DFT results

## Hf2ZrSe6, sheet
r²SCAN results
EA: 5.03 eV

## cubic SrTiO3 (Pm-3m)
PET-MAD-S 1.6 (machine-learned potential) results
frequency of the lowest Γ-point optical mode (negative values denote imaginary frequencies): -67.42 1/cm

## SrNiO2 (Pnma, #62), in the SrZnO2 lattice
PBE results
magnetization M: 0.49 μ_B/atom

## tin ditelluride (Fd-3m, #227), (001)-plane biaxial strain: -3%
r²SCAN results
remark: doubtful: it includes the strain energy of another functional's geometry
E(ε) − E(0): 21.96 meV atom⁻¹